{"compound": "Y2CrTeO8", "space_group": "Cmmm", "method": "SOGGA11", "density of states N(E) averaged over approximately E_F ± 0.4 eV [states/eV per atom]": 0.230, "spin polarization near the Fermi level [%]": 99.42, "largest atomic spin magnetic moment [μB]": 1.998}